compound  theory  remark  result
pseudomorphic W on Mg(0001)  PBEsol  the same calculation in r2SCAN+rVV10 missed its lab check on wetting  energy per atom to add monolayer 1 from the unstrained bulk metal (negative if it wets) 3.20 eV; energy per atom to add monolayer 2 from the unstrained bulk metal -0.55 eV; energy per atom to add monolayer 3 from the unstrained bulk metal 1.12 eV; change in surface energy from the first monolayer, against the bulk metal 5.87 J/m²; binding energy per atom of the first monolayer against free atoms (positive if bound) 5.94 eV; energy per atom to bury the first monolayer under the substrate's top layer -1.13 eV
Pt grown pseudomorphically on the clean MgO(100) surface  rev-vdW-DF2  the same calculation in r2SCAN+rVV10 missed its lab check on wetting  energy per atom to add monolayer 1 from the unstrained bulk metal (negative if it wets) 2.08 eV; energy per atom to add monolayer 2 from the unstrained bulk metal -0.03 eV; energy per atom to add monolayer 3 from the unstrained bulk metal 0.04 eV; change in surface energy from the first monolayer, against the bulk metal 3.78 J/m²
pseudomorphic Rh on Mo(110)  PBEsol  the same calculation in r2SCAN+rVV10 missed its lab check on wetting  energy per atom to add monolayer 1 from the unstrained bulk metal (negative if it wets) -0.57 eV; energy per atom to add monolayer 2 from the unstrained bulk metal 0.51 eV; energy per atom to add monolayer 3 from the unstrained bulk metal 0.19 eV; change in surface energy from the first monolayer, against the bulk metal -1.31 J/m²; binding energy per atom of the first monolayer against free atoms (positive if bound) 7.24 eV; energy per atom to bury the first monolayer under the substrate's top layer 0.61 eV
Al on Ta(100) in pseudomorphic registry  r2SCAN+rVV10  this method missed its lab check on wetting  energy per atom to add monolayer 1 from the unstrained bulk metal (negative if it wets) -1.34 eV; energy per atom to add monolayer 2 from the unstrained bulk metal 0.25 eV; energy per atom to add monolayer 3 from the unstrained bulk metal -0.16 eV; change in surface energy from the first monolayer, against the bulk metal -1.98 J/m²; binding energy per atom of the first monolayer against free atoms (positive if bound) 5.08 eV; energy per atom to bury the first monolayer under the substrate's top layer 1.51 eV
Cu on V(100) in pseudomorphic registry  rev-vdW-DF2  the same calculation in r2SCAN+rVV10 missed its lab check on wetting  energy per atom to add monolayer 1 from the unstrained bulk metal (negative if it wets) -0.24 eV; energy per atom to add monolayer 2 from the unstrained bulk metal -0.09 eV; energy per atom to add monolayer 3 from the unstrained bulk metal 0.07 eV; change in surface energy from the first monolayer, against the bulk metal -0.44 J/m²; binding energy per atom of the first monolayer against free atoms (positive if bound) 3.84 eV; energy per atom to bury the first monolayer under the substrate's top layer 0.99 eV
Mg grown pseudomorphically on the clean ZrN(100) surface  r2SCAN+rVV10  this method missed its lab check on wetting  energy per atom to add monolayer 1 from the unstrained bulk metal (negative if it wets) -0.13 eV; energy per atom to add monolayer 2 from the unstrained bulk metal 0.02 eV; energy per atom to add monolayer 3 from the unstrained bulk metal 0.02 eV; change in surface energy from the first monolayer, against the bulk metal -0.19 J/m²; binding energy per atom of the first monolayer against free atoms (positive if bound) 1.94 eV
Fe on V(100) in pseudomorphic registry  RPBE  the same calculation in r2SCAN+rVV10 missed its lab check on wetting; the slab's magnetism may be an artefact  energy per atom to add monolayer 1 from the unstrained bulk metal (negative if it wets) -0.17 eV; energy per atom to add monolayer 2 from the unstrained bulk metal -0.09 eV; energy per atom to add monolayer 3 from the unstrained bulk metal -0.01 eV; change in surface energy from the first monolayer, against the bulk metal -0.29 J/m²; binding energy per atom of the first monolayer against free atoms (positive if bound) 4.44 eV; energy per atom to bury the first monolayer under the substrate's top layer -0.01 eV
W on V(100) in pseudomorphic registry  RPBE  the same calculation in r2SCAN+rVV10 missed its lab check on wetting; the slab's magnetism may be an artefact  energy per atom to add monolayer 1 from the unstrained bulk metal (negative if it wets) 0.65 eV; energy per atom to add monolayer 2 from the unstrained bulk metal 0.26 eV; energy per atom to add monolayer 3 from the unstrained bulk metal 0.23 eV; change in surface energy from the first monolayer, against the bulk metal 1.14 J/m²; binding energy per atom of the first monolayer against free atoms (positive if bound) 7.01 eV; energy per atom to bury the first monolayer under the substrate's top layer -0.53 eV
Au on Fe(100) in pseudomorphic registry  r2SCAN+rVV10  this method missed its lab check on wetting  energy per atom to add monolayer 1 from the unstrained bulk metal (negative if it wets) -0.59 eV; energy per atom to add monolayer 2 from the unstrained bulk metal -0.04 eV; energy per atom to add monolayer 3 from the unstrained bulk metal 0.06 eV; change in surface energy from the first monolayer, against the bulk metal -1.16 J/m²; binding energy per atom of the first monolayer against free atoms (positive if bound) 4.41 eV; energy per atom to bury the first monolayer under the substrate's top layer 1.02 eV
Ti on Ag(110) in pseudomorphic registry  PBEsol  the same calculation in r2SCAN+rVV10 missed its lab check on wetting  energy per atom to add monolayer 1 from the unstrained bulk metal (negative if it wets) 0.97 eV; energy per atom to add monolayer 2 from the unstrained bulk metal 0.03 eV; energy per atom to add monolayer 3 from the unstrained bulk metal -0.30 eV; change in surface energy from the first monolayer, against the bulk metal 1.34 J/m²; binding energy per atom of the first monolayer against free atoms (positive if bound) 4.85 eV; energy per atom to bury the first monolayer under the substrate's top layer -0.55 eV
Au on Zn(0001) in pseudomorphic registry  PBEsol  the same calculation in r2SCAN+rVV10 missed its lab check on wetting  energy per atom to add monolayer 1 from the unstrained bulk metal (negative if it wets) 0.26 eV; energy per atom to add monolayer 2 from the unstrained bulk metal 0.38 eV; change in surface energy from the first monolayer, against the bulk metal 0.72 J/m²; binding energy per atom of the first monolayer against free atoms (positive if bound) 3.47 eV; energy per atom to bury the first monolayer under the substrate's top layer -0.02 eV
pseudomorphic Ti on V(100)  RPBE  the same calculation in r2SCAN+rVV10 missed its lab check on wetting; the slab's magnetism may be an artefact  energy per atom to add monolayer 1 from the unstrained bulk metal (negative if it wets) -0.42 eV; energy per atom to add monolayer 2 from the unstrained bulk metal 0.21 eV; energy per atom to add monolayer 3 from the unstrained bulk metal 0.05 eV; change in surface energy from the first monolayer, against the bulk metal -0.74 J/m²; binding energy per atom of the first monolayer against free atoms (positive if bound) 5.24 eV; energy per atom to bury the first monolayer under the substrate's top layer 0.80 eV
Pt on Ta(100) in pseudomorphic registry  rev-vdW-DF2  the same calculation in r2SCAN+rVV10 missed its lab check on wetting  energy per atom to add monolayer 1 from the unstrained bulk metal (negative if it wets) -1.74 eV; energy per atom to add monolayer 2 from the unstrained bulk metal -0.08 eV; energy per atom to add monolayer 3 from the unstrained bulk metal 0.34 eV; change in surface energy from the first monolayer, against the bulk metal -2.56 J/m²; energy per atom to bury the first monolayer under the substrate's top layer 1.14 eV
pseudomorphic Zr on monolayer MoS2  rev-vdW-DF2  the same calculation in r2SCAN+rVV10 missed its lab check on wetting  energy per atom to add monolayer 1 from the unstrained bulk metal (negative if it wets) 0.76 eV; energy per atom to add monolayer 2 from the unstrained bulk metal -0.20 eV; energy per atom to add monolayer 3 from the unstrained bulk metal 0.02 eV; change in surface energy from the first monolayer, against the bulk metal 1.40 J/m²; binding energy per atom of the first monolayer against free atoms (positive if bound) 5.59 eV
Re on Ir(100) in pseudomorphic registry  rev-vdW-DF2  the same calculation in r2SCAN+rVV10 missed its lab check on wetting  energy per atom to add monolayer 1 from the unstrained bulk metal (negative if it wets) 0.35 eV; energy per atom to add monolayer 2 from the unstrained bulk metal -0.03 eV; energy per atom to add monolayer 3 from the unstrained bulk metal -0.03 eV; change in surface energy from the first monolayer, against the bulk metal 0.76 J/m²; binding energy per atom of the first monolayer against free atoms (positive if bound) 7.73 eV; energy per atom to bury the first monolayer under the substrate's top layer -0.98 eV
Ti on Au(111) in pseudomorphic registry  rev-vdW-DF2  the same calculation in r2SCAN+rVV10 missed its lab check on wetting  energy per atom to add monolayer 1 from the unstrained bulk metal (negative if it wets) 0.30 eV; energy per atom to add monolayer 2 from the unstrained bulk metal -0.25 eV; energy per atom to add monolayer 3 from the unstrained bulk metal 0.08 eV; change in surface energy from the first monolayer, against the bulk metal 0.64 J/m²; binding energy per atom of the first monolayer against free atoms (positive if bound) 5.09 eV; energy per atom to bury the first monolayer under the substrate's top layer -1.00 eV
pseudomorphic Nb on Pd(111)  RPBE  the same calculation in r2SCAN+rVV10 missed its lab check on wetting; the program warned about an electronic state; the slab's magnetism may be an artefact  energy per atom to add monolayer 1 from the unstrained bulk metal (negative if it wets) 0.24 eV; energy per atom to add monolayer 2 from the unstrained bulk metal 0.07 eV; change in surface energy from the first monolayer, against the bulk metal 0.57 J/m²; binding energy per atom of the first monolayer against free atoms (positive if bound) 6.14 eV; energy per atom to bury the first monolayer under the substrate's top layer -1.08 eV
Ti on Rh(110) in pseudomorphic registry  RPBE  the same calculation in r2SCAN+rVV10 missed its lab check on wetting  energy per atom to add monolayer 1 from the unstrained bulk metal (negative if it wets) -1.35 eV; energy per atom to add monolayer 2 from the unstrained bulk metal 0.47 eV; energy per atom to add monolayer 3 from the unstrained bulk metal -0.02 eV; change in surface energy from the first monolayer, against the bulk metal -2.06 J/m²; binding energy per atom of the first monolayer against free atoms (positive if bound) 6.16 eV; energy per atom to bury the first monolayer under the substrate's top layer -0.55 eV
Zn on Cu(110) in pseudomorphic registry  r2SCAN+rVV10  this method missed its lab check on wetting  energy per atom to add monolayer 1 from the unstrained bulk metal (negative if it wets) -0.53 eV; energy per atom to add monolayer 2 from the unstrained bulk metal -0.01 eV; energy per atom to add monolayer 3 from the unstrained bulk metal -0.04 eV; change in surface energy from the first monolayer, against the bulk metal -0.95 J/m²; binding energy per atom of the first monolayer against free atoms (positive if bound) 2.22 eV; energy per atom to bury the first monolayer under the substrate's top layer 0.24 eV
pseudomorphic silver on a bare WC (0001) surface terminated by tungsten  r2SCAN+rVV10  this method missed its lab check on wetting  energy per atom to add monolayer 1 from the unstrained bulk metal (negative if it wets) -0.34 eV; energy per atom to add monolayer 2 from the unstrained bulk metal -0.10 eV; energy per atom to add monolayer 3 from the unstrained bulk metal -0.08 eV; change in surface energy from the first monolayer, against the bulk metal -0.74 J/m²; binding energy per atom of the first monolayer against free atoms (positive if bound) 3.51 eV
Rh on Zn(0001) in pseudomorphic registry  PBEsol  the same calculation in r2SCAN+rVV10 missed its lab check on wetting  energy per atom to add monolayer 1 from the unstrained bulk metal (negative if it wets) 0.48 eV; energy per atom to add monolayer 2 from the unstrained bulk metal 0.22 eV; energy per atom to add monolayer 3 from the unstrained bulk metal 0.01 eV; change in surface energy from the first monolayer, against the bulk metal 1.31 J/m²; binding energy per atom of the first monolayer against free atoms (positive if bound) 6.20 eV; energy per atom to bury the first monolayer under the substrate's top layer -0.73 eV
Pt grown pseudomorphically on the clean TaC(100) surface  rev-vdW-DF2  the same calculation in r2SCAN+rVV10 missed its lab check on wetting  energy per atom to add monolayer 1 from the unstrained bulk metal (negative if it wets) 0.44 eV; energy per atom to add monolayer 2 from the unstrained bulk metal 0.09 eV; energy per atom to add monolayer 3 from the unstrained bulk metal 0.17 eV; change in surface energy from the first monolayer, against the bulk metal 0.71 J/m²
Os on Mo(100) in pseudomorphic registry  rev-vdW-DF2  the same calculation in r2SCAN+rVV10 missed its lab check on wetting  energy per atom to add monolayer 1 from the unstrained bulk metal (negative if it wets) 0.03 eV; energy per atom to add monolayer 2 from the unstrained bulk metal 1.13 eV; energy per atom to add monolayer 3 from the unstrained bulk metal 0.84 eV; change in surface energy from the first monolayer, against the bulk metal 0.05 J/m²; binding energy per atom of the first monolayer against free atoms (positive if bound) 8.68 eV; energy per atom to bury the first monolayer under the substrate's top layer 0.39 eV
Zn on W(110) in pseudomorphic registry  r2SCAN+rVV10  this method missed its lab check on wetting  energy per atom to add monolayer 1 from the unstrained bulk metal (negative if it wets) -0.82 eV; energy per atom to add monolayer 2 from the unstrained bulk metal 0.00 eV; energy per atom to add monolayer 3 from the unstrained bulk metal 0.07 eV; change in surface energy from the first monolayer, against the bulk metal -1.85 J/m²; binding energy per atom of the first monolayer against free atoms (positive if bound) 2.50 eV; energy per atom to bury the first monolayer under the substrate's top layer 1.70 eV